Calculated properties

* ZB GaAs, Ir substituting for Ga (Ir_Ga), 1e20 neutral defects per cm³ at 300 K, in the relaxation time approximation: r2SCAN + T-matrix and Boltzmann transport (remark: this method missed its lab check; rough, as its electronic state depends on the k-points; rough, as its distortion may be an artifact of one k-point) phonon frequency (below which 50% of the heat is carried) 2.5 THz, phonon mean free path (below which 50% of the heat is carried) 45 nm